Calculated properties

With PBEsol ΔSCF on r2SCAN+rVV10 geometries, we obtain for an I atom (bonded to Si, and to Ta of the surface; one of 2 alike) of intact adsorbed SiH2I2 on structurally distorted (100)-oriented cubic TaN with a bare surface (coverage 0.65 per nm²) (remark: its lab check passed, but had no case like this; the thin slab distorts; the surface is metastable, as it has a lower form; the slab is probably too thin, so it may be 0.4 eV off; at best metastable, as a reacted form is lower) an EB(I 3d5/2) (EF = 0, calibrated to one experimental line) of 620.32 eV. With PBEsol ΔSCF on r2SCAN+rVV10 geometries, we obtain for an I atom (bonded to Hf; one of 2 alike) of intact adsorbed HfI4 on clean CoSi2(111) with the surface stacking sequence Si/Co/Si (coverage 0.91 per nm²) (remark: its lab check passed, but had no case like this; at best metastable, as a reacted form is lower) an EB(I 3d5/2) (EF = 0, calibrated to one experimental line) of 619.39 eV.